Relaxed structures from a DFT study of a free-standing (110) film of 6 cation layers cut from rutile (P42/mnm) TiO2; 2×1 cell, bare, doped with 2 Ga for Ti and 1 O vacancy per 38 Å² cell

They can include metastable forms, forms that only their symmetry keeps from distorting, and reference structures, such as a clean host or a free molecule. Many lattices were held, and may come from another functional. Learned potentials proposed many of the starting structures, and made any amorphous part.

A film (2 Ga, 47 O and 22 Ti atoms), relaxed in r2SCAN+rVV10:
71
Lattice="5.9013 0 0 0 6.4826 0 0 0 32.9" pbc="T T F"
O 0 3.223 7.024
O 2.951 3.223 7.024
Ti 1.476 3.223 8.083
Ti 4.426 3.223 8.083
O 1.475 1.202 8.197
O 4.426 1.202 8.197
O 1.475 5.242 8.199
O 4.426 5.242 8.198
Ti 0 6.464 8.54
Ti 2.951 6.464 8.54
O 0 3.222 9.573
O 2.951 3.222 9.573
O 0 6.465 10.33
O 2.951 6.465 10.33
Ti 0 3.225 11.391
Ti 2.951 3.225 11.391
O 1.476 1.939 11.574
O 4.426 1.939 11.575
O 1.475 4.508 11.572
O 4.426 4.508 11.572
Ti 1.476 6.467 11.736
Ti 4.426 6.467 11.736
O 0.001 6.464 12.885
O 2.951 6.464 12.885
O 0.001 3.227 13.571
O 2.95 3.227 13.571
Ti 1.476 3.226 14.747
Ti 4.426 3.226 14.746
O 1.475 1.247 14.865
O 4.426 1.247 14.863
O 1.476 5.205 14.872
O 4.426 5.205 14.87
Ti 0.001 6.468 15.015
Ti 2.952 6.468 15.015
O 2.952 3.223 16.117
O 5.9 3.223 16.117
O 2.955 6.475 16.878
O 5.898 6.475 16.878
Ti 0 3.23 17.986
Ti 2.951 3.231 17.986
O 1.476 1.961 18.121
O 4.427 1.961 18.129
O 1.476 4.501 18.104
O 4.426 4.501 18.113
Ti 1.476 6.47 18.231
Ti 4.427 6.471 18.242
O 0.006 6.464 19.425
O 2.946 6.464 19.425
O 0.01 3.253 20.085
O 2.942 3.254 20.085
Ti 1.476 3.242 21.25
Ti 4.427 3.239 21.286
O 1.476 1.269 21.411
O 4.427 1.269 21.356
O 4.427 5.221 21.407
Ti 2.957 0.01 21.543
Ti 5.898 0.009 21.543
O 1.477 5.219 21.453
O 2.98 3.227 22.607
O 5.874 3.228 22.607
O 3.026 0.041 23.428
O 5.828 0.041 23.428
Ga 0.159 3.486 24.389
Ga 2.794 3.487 24.389
O 1.477 2.192 24.822
O 1.476 4.728 24.795
Ti 4.429 6.158 24.843
Ti 1.478 0.23 24.867
O 4.427 4.166 24.983
O 3.034 0.191 25.876
O 5.821 0.191 25.876

A film (2 Ga, 47 O and 22 Ti atoms), relaxed in r2SCAN+rVV10:
71
Lattice="5.9013 0 0 0 6.4826 0 0 0 33.1" pbc="T T F"
O 2.947 3.217 7.023
O 5.898 3.217 7.022
Ti 1.472 3.217 8.081
Ti 4.423 3.217 8.081
O 1.472 1.197 8.194
O 4.422 1.197 8.194
O 1.472 5.238 8.194
O 4.422 5.238 8.194
Ti 2.947 6.459 8.536
Ti 5.897 6.459 8.537
O 2.946 3.218 9.571
O 5.897 3.218 9.571
O 2.946 6.459 10.327
O 5.897 6.458 10.327
Ti 2.946 3.218 11.389
Ti 5.897 3.218 11.39
O 1.47 1.933 11.571
O 4.421 1.933 11.57
O 1.47 4.502 11.571
O 4.421 4.502 11.57
Ti 1.472 6.459 11.733
Ti 4.419 6.459 11.732
O 2.945 6.458 12.882
O 5.895 6.459 12.884
O 2.944 3.218 13.565
O 5.894 3.218 13.566
Ti 1.474 3.219 14.743
Ti 4.421 3.219 14.743
O 1.466 1.238 14.862
O 4.418 1.238 14.865
O 1.466 5.198 14.864
O 4.419 5.198 14.866
Ti 2.943 6.46 15.023
Ti 5.894 6.46 14.998
O 2.94 3.219 16.109
O 5.893 3.214 16.109
O 2.938 6.461 16.878
O 5.896 6.461 16.878
Ti 2.942 3.219 17.988
Ti 5.893 3.215 17.975
O 1.469 1.947 18.114
O 4.413 1.947 18.106
O 1.462 4.49 18.109
O 4.419 4.49 18.101
Ti 1.45 6.457 18.235
Ti 4.432 6.457 18.227
O 2.947 6.447 19.436
O 5.887 6.468 19.423
O 2.95 3.234 20.065
O 5.882 3.216 20.061
Ti 4.416 3.22 21.243
Ti 1.44 3.22 21.273
O 1.477 1.255 21.387
O 4.405 1.252 21.435
O 1.454 5.208 21.405
Ti 2.931 0.015 21.463
O 4.43 5.202 21.45
Ti 5.892 6.467 21.639
O 2.927 3.206 22.587
O 0.02 3.266 22.583
O 2.868 6.275 23.416
O 0.053 0.112 23.479
Ga 2.949 4.395 23.923
Ga 5.685 3.543 24.4
O 4.624 2.131 24.781
Ti 4.299 0.401 24.942
O 1.376 4.371 24.93
O 4.432 4.795 24.864
Ti 1.237 6.307 25.023
O 2.706 0.432 25.868
O 5.792 0.153 26.078

A film (2 Ga, 47 O and 22 Ti atoms), relaxed in r2SCAN+rVV10:
71
Lattice="5.9013 0 0 0 6.4826 0 0 0 32.9" pbc="T T F"
O 2.924 3.231 7.018
O 5.875 3.231 7.017
Ti 1.449 3.231 8.076
Ti 4.401 3.231 8.076
O 1.448 1.21 8.182
O 4.4 1.21 8.182
O 1.448 5.252 8.183
O 4.4 5.252 8.182
Ti 2.924 6.472 8.522
Ti 5.875 6.472 8.52
O 2.923 3.231 9.564
O 5.874 3.231 9.567
O 2.924 6.472 10.312
O 5.874 6.472 10.312
Ti 2.924 3.232 11.385
Ti 5.874 3.233 11.39
O 1.449 1.945 11.561
O 4.398 1.945 11.561
O 1.448 4.517 11.561
O 4.398 4.517 11.561
Ti 1.445 6.474 11.713
Ti 4.402 6.474 11.713
O 2.923 6.472 12.866
O 5.874 6.472 12.862
O 2.922 3.229 13.56
O 5.872 3.229 13.563
Ti 1.449 3.228 14.743
Ti 4.39 3.228 14.749
O 1.448 1.248 14.845
O 4.395 1.247 14.845
O 1.449 5.209 14.844
O 4.395 5.209 14.843
Ti 2.923 6.47 14.954
Ti 5.873 6.469 14.995
O 2.923 3.229 16.113
O 5.872 3.229 16.106
O 2.922 6.468 16.847
O 5.871 6.468 16.846
Ti 2.921 3.228 18.02
Ti 5.871 3.225 17.976
O 1.443 1.955 18.098
O 4.4 1.955 18.1
O 1.443 4.499 18.099
O 4.4 4.499 18.102
Ti 1.471 6.468 18.183
Ti 4.368 6.468 18.186
O 2.919 6.468 19.38
O 5.873 6.469 19.388
O 2.919 3.225 20.082
O 5.877 3.224 20.075
Ti 1.431 3.223 21.283
Ti 4.428 3.223 21.296
Ti 5.867 6.463 21.34
O 1.457 1.245 21.384
O 4.384 1.246 21.37
O 1.456 5.205 21.382
O 4.385 5.204 21.368
Ti 2.919 6.467 21.606
O 2.929 3.226 22.625
O 5.869 3.224 22.602
O 5.859 6.466 23.289
O 2.936 6.464 23.473
Ti 2.924 3.227 24.443
Ga 5.89 3.222 24.517
Ga 1.391 6.466 24.564
Ti 4.664 6.466 24.674
O 1.512 1.962 24.796
O 4.372 1.959 24.815
O 1.51 4.485 24.797
O 4.372 4.489 24.815
O 0.008 6.466 25.883

A film (2 Ga, 47 O and 22 Ti atoms), relaxed in r2SCAN+rVV10:
71
Lattice="5.9013 0 0 0 6.4826 0 0 0 32.8" pbc="T T F"
O 2.911 3.198 6.984
O 5.861 3.198 6.984
Ti 1.436 3.197 8.043
Ti 4.387 3.197 8.043
O 1.435 1.176 8.155
O 4.386 1.176 8.155
O 1.435 5.217 8.16
O 4.386 5.217 8.161
Ti 2.91 6.439 8.5
Ti 5.861 6.439 8.5
O 2.91 3.194 9.531
O 5.862 3.194 9.532
O 2.91 6.443 10.29
O 5.862 6.443 10.29
Ti 2.911 3.198 11.351
Ti 5.862 3.198 11.351
O 1.436 1.914 11.536
O 4.386 1.914 11.535
O 1.435 4.485 11.527
O 4.386 4.485 11.525
Ti 1.436 6.439 11.695
Ti 4.386 6.439 11.693
O 2.912 6.435 12.846
O 5.86 6.436 12.847
O 2.914 3.214 13.521
O 5.859 3.215 13.521
Ti 1.435 3.209 14.703
Ti 4.386 3.21 14.702
O 1.435 1.227 14.806
O 4.386 1.227 14.816
O 1.434 5.19 14.837
O 4.388 5.19 14.845
Ti 2.911 6.454 14.97
Ti 5.862 6.454 14.968
O 2.906 3.197 16.061
O 5.867 3.19 16.061
O 2.899 0.008 16.841
O 5.873 0.008 16.846
Ti 2.918 3.239 17.942
Ti 5.856 3.231 17.941
O 1.432 4.504 18.039
O 4.392 4.51 17.992
O 1.443 1.957 18.116
O 4.382 1.961 18.096
Ti 1.439 6.474 18.173
Ti 4.394 6.466 18.203
O 2.926 6.414 19.392
O 5.846 6.444 19.41
O 5.828 3.348 19.986
O 2.953 3.374 19.992
Ti 1.433 3.513 21.051
Ga 4.391 3.01 21.191
O 4.367 1.148 21.251
O 1.414 5.334 21.265
O 1.45 1.492 21.351
Ga 0.046 0.206 21.454
Ti 2.741 0.255 21.469
O 2.978 3.416 22.48
O 5.795 3.402 22.478
O 2.934 6.414 23.211
O 5.813 6.427 23.286
Ti 2.912 3.292 24.278
Ti 5.85 3.286 24.272
O 1.431 2.04 24.508
O 4.378 2.044 24.542
Ti 1.405 0.022 24.728
Ti 4.411 0.017 24.724
O 1.431 4.477 24.667
O 4.38 4.47 24.723
O 2.895 0.071 25.752
O 5.862 0.067 25.816

A film (2 Ga, 47 O and 22 Ti atoms), relaxed in r2SCAN+rVV10:
71
Lattice="5.9013 0 0 0 6.4826 0 0 0 33.2" pbc="T T F"
O 0.012 3.257 7.001
O 2.963 3.257 7.001
Ti 1.488 3.257 8.06
Ti 4.439 3.257 8.06
O 1.488 1.237 8.164
O 4.438 1.236 8.164
O 1.488 5.278 8.164
O 4.438 5.278 8.164
Ti 0.012 0.016 8.503
Ti 2.963 0.016 8.5
O 0.012 3.257 9.548
O 2.963 3.257 9.549
O 0.012 0.017 10.292
O 2.963 0.017 10.292
Ti 0.012 3.258 11.371
Ti 2.963 3.258 11.373
O 1.487 1.972 11.543
O 4.439 1.972 11.544
O 1.487 4.544 11.542
O 4.438 4.544 11.543
Ti 1.491 0.016 11.692
Ti 4.435 0.016 11.693
O 0.013 0.016 12.846
O 2.962 0.016 12.842
O 0.013 3.259 13.541
O 2.961 3.259 13.542
Ti 1.483 3.259 14.73
Ti 4.437 3.259 14.727
O 1.483 1.277 14.825
O 4.44 1.277 14.822
O 1.484 5.24 14.826
O 4.441 5.24 14.822
Ti 0.009 0.017 14.93
Ti 2.961 0.018 14.971
O 0.01 3.259 16.09
O 2.965 3.259 16.089
O 0.007 0.018 16.829
O 2.968 0.018 16.821
Ti 0.008 3.259 17.987
Ti 2.963 3.259 17.977
O 1.487 1.986 18.071
O 4.439 1.989 18.087
O 1.486 4.533 18.07
O 4.439 4.53 18.086
Ti 1.458 0.018 18.152
Ti 4.468 0.018 18.164
O 2.96 0.018 19.32
O 0.017 0.018 19.395
O 0.036 3.26 20.059
O 2.937 3.261 20.051
Ga 2.957 0.02 21.182
Ti 1.492 3.262 21.159
Ga 4.43 3.261 21.279
O 1.495 1.287 21.492
O 4.439 1.278 21.488
O 1.496 5.233 21.491
O 4.438 5.243 21.489
Ti 5.88 0.02 21.579
O 0.01 3.26 22.676
O 2.964 3.26 22.687
O 0.012 0.02 23.596
Ti 0.014 3.261 24.396
Ti 2.964 3.261 24.417
O 1.495 2.003 24.775
O 4.434 2.005 24.773
O 1.495 4.519 24.775
O 4.433 4.517 24.773
Ti 1.351 0.02 25.007
Ti 4.577 0.02 25.009
O 2.964 0.02 25.795
O 0.014 0.02 26.199

A film (2 Ga, 47 O and 22 Ti atoms), relaxed in r2SCAN+rVV10:
71
Lattice="5.9013 0 0 0 6.4826 0 0 0 33.3" pbc="T T F"
O 2.931 3.24 7.023
O 5.882 3.24 7.023
Ti 1.455 3.24 8.081
Ti 4.406 3.24 8.081
O 1.456 1.22 8.192
O 4.406 1.22 8.192
O 1.456 5.26 8.191
O 4.406 5.26 8.191
Ti 2.932 6.481 8.531
Ti 5.882 6.481 8.533
O 2.932 3.24 9.572
O 5.883 3.24 9.571
O 2.933 -0.001 10.321
O 5.884 -0.001 10.322
Ti 2.933 3.24 11.39
Ti 5.884 3.24 11.389
O 1.458 1.957 11.571
O 4.409 1.957 11.571
O 1.458 4.525 11.571
O 4.409 4.525 11.571
Ti 1.462 6.481 11.727
Ti 4.407 6.481 11.728
O 2.934 -0.001 12.873
O 5.885 -0.001 12.877
O 2.935 3.243 13.575
O 5.886 3.243 13.574
Ti 1.461 3.242 14.748
Ti 4.413 3.243 14.748
O 1.457 1.265 14.856
O 4.413 1.265 14.856
O 1.457 5.22 14.858
O 4.414 5.22 14.858
Ti 2.937 0.002 15.022
Ti 5.887 0.001 14.983
O 2.935 3.242 16.125
O 5.886 3.242 16.127
O 2.936 0.004 16.857
O 5.887 0.004 16.861
Ti 2.935 3.246 17.989
Ti 5.886 3.245 17.993
O 1.461 1.981 18.129
O 4.412 1.981 18.129
O 1.461 4.51 18.126
O 4.412 4.51 18.126
Ti 1.431 0.004 18.222
Ti 4.441 0.004 18.222
O 2.937 0.004 19.37
O 5.887 0.004 19.406
O 2.938 3.25 20.14
O 5.889 3.25 20.147
Ga 2.938 0.01 21.266
Ti 1.467 3.251 21.297
Ti 4.409 3.252 21.297
O 1.487 1.297 21.55
O 4.389 1.297 21.551
O 1.487 5.203 21.552
O 4.39 5.204 21.551
Ga 5.888 0.01 21.65
O 5.889 3.25 22.739
O 2.939 3.25 22.758
O 5.89 0.009 23.696
Ti 5.891 3.25 24.479
Ti 2.94 3.25 24.506
O 1.47 2.005 24.855
O 4.411 2.005 24.856
O 1.47 4.496 24.855
O 4.411 4.495 24.856
Ti 1.318 0.009 25.074
Ti 4.563 0.009 25.075
O 2.94 0.009 25.846
O 5.891 0.009 26.277

A film (2 Ga, 47 O and 22 Ti atoms), relaxed in r2SCAN+rVV10:
71
Lattice="5.9013 0 0 0 6.4826 0 0 0 32.8" pbc="T T F"
O 0.034 3.218 6.987
O 2.984 3.218 6.987
Ti 1.508 3.212 8.048
Ti 4.458 3.212 8.047
O 1.509 1.189 8.14
O 4.46 1.189 8.135
O 1.51 5.232 8.163
O 4.46 5.232 8.159
Ti 0.034 6.455 8.487
Ti 2.986 6.456 8.487
O 0.033 3.201 9.535
O 2.988 3.202 9.535
O 0.03 6.471 10.28
O 2.992 6.471 10.279
Ti 0.036 3.206 11.361
Ti 2.988 3.206 11.362
O 1.512 1.932 11.537
O 4.462 1.932 11.548
O 1.511 4.508 11.501
O 4.462 4.508 11.515
Ti 1.514 6.441 11.666
Ti 4.464 6.442 11.683
O 0.044 6.44 12.834
O 2.98 6.44 12.833
O 0.052 3.269 13.513
O 2.973 3.27 13.513
O 4.464 1.258 14.727
Ti 1.506 3.248 14.681
Ti 4.456 3.246 14.746
O 1.512 1.26 14.788
O 4.463 5.237 14.84
Ti 0.035 0.023 14.923
Ti 2.994 0.02 14.924
O 1.513 5.237 14.891
O 0.003 3.2 16.043
O 3.028 3.198 16.046
O 3.071 0.132 16.829
O 5.857 0.131 16.829
Ga 0.188 3.447 17.882
Ga 2.84 3.445 17.886
O 1.513 2.078 18.037
O 1.514 4.738 18.043
O 4.465 4.371 18.067
Ti 4.465 6.203 18.119
Ti 1.514 0.209 18.163
O 3.054 0.132 19.306
O 5.874 0.131 19.306
O 0.014 3.191 19.926
O 3.011 3.191 19.926
Ti 1.512 3.208 21.075
Ti 4.463 3.207 21.11
O 1.513 5.199 21.207
O 4.463 5.195 21.24
O 1.512 1.288 21.291
O 4.463 1.29 21.342
Ti 0.033 6.463 21.446
Ti 2.989 6.463 21.446
O 0.054 3.267 22.49
O 2.971 3.267 22.49
O 0.044 6.437 23.267
O 2.98 6.437 23.267
Ti 0.038 3.229 24.283
Ti 2.985 3.229 24.283
O 1.512 2 24.608
O 4.462 2 24.597
O 4.462 4.44 24.646
O 1.512 4.439 24.66
Ti 1.511 6.463 24.754
Ti 4.461 6.464 24.751
O 0.034 6.477 25.813
O 2.989 6.477 25.813

A film (2 Ga, 47 O and 22 Ti atoms), relaxed in r2SCAN+rVV10:
71
Lattice="5.9013 0 0 0 6.4826 0 0 0 33.1" pbc="T T F"
O 0.007 3.255 6.999
O 2.957 3.255 6.997
O 1.486 1.236 8.15
O 4.429 1.235 8.149
Ti 1.482 3.255 8.056
Ti 4.431 3.255 8.056
O 1.486 5.275 8.148
O 4.429 5.275 8.148
Ti 0.007 0.014 8.492
Ti 2.958 0.014 8.474
O 0.007 3.256 9.546
O 2.958 3.256 9.55
O 0.007 0.013 10.269
O 2.959 0.013 10.275
Ti 0.008 3.255 11.365
Ti 2.958 3.255 11.374
O 1.483 1.973 11.541
O 4.434 1.973 11.542
O 1.483 4.537 11.544
O 4.433 4.537 11.545
Ti 1.515 0.014 11.674
Ti 4.402 0.014 11.675
O 0.009 0.014 12.795
O 2.958 0.017 12.834
O 0.01 3.253 13.574
O 2.957 3.252 13.581
Ga 0.011 0.012 14.676
Ti 1.478 3.291 14.76
Ti 4.441 3.291 14.751
O 4.446 1.266 14.947
O 1.476 5.232 14.943
O 4.446 5.231 14.936
O 1.474 1.264 14.954
Ti 2.966 0.066 15.191
O 2.957 3.25 16.147
O 0.006 3.251 16.142
O 2.97 0.015 17.023
Ti 2.968 3.252 17.97
Ti 5.895 3.25 17.981
O 1.468 1.958 18.135
O 4.441 1.972 18.146
O 1.468 4.547 18.132
O 4.441 4.532 18.144
Ga 4.335 0.009 18.431
Ti 1.588 0.01 18.493
O 0.014 0.011 19.392
O 2.908 0.009 19.662
O 2.936 3.254 20.178
O 5.9 3.254 20.184
Ti 1.467 3.252 21.333
Ti 4.419 3.252 21.316
O 1.456 1.294 21.536
O 4.418 1.291 21.517
O 1.456 5.213 21.537
O 4.419 5.215 21.518
Ti 5.889 0.012 21.734
Ti 2.942 0.011 21.754
O 2.946 3.253 22.749
O 5.884 3.253 22.751
O 5.884 0.013 23.536
O 2.94 0.013 23.563
Ti 2.94 3.254 24.537
Ti 5.889 3.254 24.537
O 1.464 2.031 24.89
O 4.414 2.031 24.895
O 1.464 4.477 24.889
O 4.414 4.477 24.894
Ti 1.467 0.013 25.04
Ti 4.412 0.013 25.041
O 2.938 0.012 26.103
O 5.89 0.013 26.093

A film (2 Ga, 47 O and 22 Ti atoms), relaxed in r2SCAN+rVV10:
71
Lattice="5.9013 0 0 0 6.4826 0 0 0 32.8" pbc="T T F"
O 0.03 3.189 6.98
O 2.978 3.188 6.98
Ti 1.504 3.176 8.042
Ti 4.455 3.176 8.042
O 4.456 1.15 8.126
O 1.505 1.15 8.133
O 1.503 5.197 8.18
O 4.457 5.197 8.175
Ti 0.029 6.424 8.494
Ti 2.981 6.423 8.494
O 0.024 3.148 9.523
O 2.984 3.155 9.523
O 0.022 6.46 10.293
O 2.989 6.459 10.289
Ti 0.035 3.175 11.354
Ti 2.974 3.18 11.355
O 1.501 4.49 11.45
O 1.509 1.904 11.55
O 4.459 4.486 11.488
O 4.451 1.9 11.568
Ti 1.502 6.406 11.679
Ti 4.457 6.41 11.674
O 0.045 6.397 12.862
O 2.968 6.374 12.852
O 0.057 3.308 13.451
O 2.945 3.332 13.457
Ti 4.457 3.467 14.534
O 1.523 1.087 14.703
Ga 1.498 2.983 14.683
O 4.477 5.316 14.74
O 4.437 1.436 14.782
Ti 3.155 0.218 14.908
Ga 5.842 0.169 14.892
O 2.929 3.347 15.949
O 0.076 3.328 15.95
O 0.073 6.42 16.74
O 2.966 6.416 16.694
Ti 0.041 3.231 17.803
Ti 2.984 3.242 17.802
O 1.516 1.965 17.927
O 4.458 1.959 17.899
O 1.511 4.486 18.035
O 4.461 4.488 17.988
Ti 1.484 6.459 18.083
Ti 4.472 6.463 18.113
O 0.03 0.004 19.274
O 2.998 0.003 19.255
O 0.032 3.183 19.951
O 2.992 3.185 19.954
Ti 1.512 3.204 21.093
Ti 4.462 3.203 21.102
O 1.511 5.161 21.247
O 1.511 1.244 21.277
O 4.464 1.244 21.284
O 4.465 5.161 21.254
Ti 2.988 6.446 21.448
Ti 0.037 6.445 21.462
O 0.04 3.21 22.509
O 2.984 3.21 22.508
O 0.038 6.429 23.274
O 2.986 6.429 23.267
Ti 0.037 3.198 24.297
Ti 2.987 3.198 24.297
O 1.512 1.974 24.633
O 4.463 1.974 24.631
O 4.463 4.417 24.648
O 1.512 4.417 24.65
Ti 1.513 6.437 24.762
Ti 4.462 6.437 24.761
O 0.037 6.442 25.819
O 2.988 6.442 25.82
